IrRe3 (Pm-3m)
functional: HSE06
theoretical band gap: 0.0 eV

Ga5P2AsSb2 (I-4m2), -3% biaxial strain in the (001) plane, other dimensions held
functional: HSE06
theoretical band gap: 1.2 eV

GeO2 (P21/c), on the lattice of TiO2
functional: evGW@r²SCAN
theoretical band gap: 4.0 eV
experimental value: unstrained GeO2 (rutile, P42/mnm): band gap = 4.68 eV

TaAlCo3Cu (R3m)
functional: SOGGA
theoretical band gap: 0.0 eV

Sc3Hf2ZrRu3Ir3 (Imm2)
functional: rev-vdW-DF2
theoretical band gap: 0.0 eV

YbAu2 (P6/mmm)
functional: PBEsol
remark: 4f levels left out
theoretical band gap: 0.0 eV

C6H12As2O8 (P-1)
functional: HSE06+D3
theoretical band gap: 3.3 eV

CN2OS2 (P212121)
functional: N12-SX
theoretical band gap: 3.2 eV